Calculated properties

ZnInGaO4 in R3m, La on Zn's site, ordered model, charge +1 / DFT-r2SCAN / on-site spring constant k_min of lanthanum in the most compliant direction: 14.0 eV/Å² / on-site IFC of La (intermediate axis): 14.0 eV/Å² / largest eigenvalue of the on-site force-constant matrix of La: 21.9 eV/Å²